Simulation summary

Task: estimate the r²SCAN+rVV10 result for a free-standing (-111) film of 6 cation layers cut from monoclinic (P21/c) ZrO2 (with 2 H2O taken up on each face, doped with 1 Ti for Zr per 44 Å² cell, dopants in the second cation layer) (remark: not checked against measurements).
Answer: mean CN_eff(Ti) 5.9, mean Ti–ligand bond length 2.012 angstrom, mean QTAIM charge of Ti 2.35 e and bond-vector change averaged over bonds far from the dopants 0.01 angstrom